Calculated properties

HISS predicts that monoclinic dicopper tin trisulfide has a computed Eg^dir of 1.411 eV.
HISS predicts that tetragonal BaSc₂O₂ (space group I4/mmm) has a bulk elastic modulus of 44 GPa.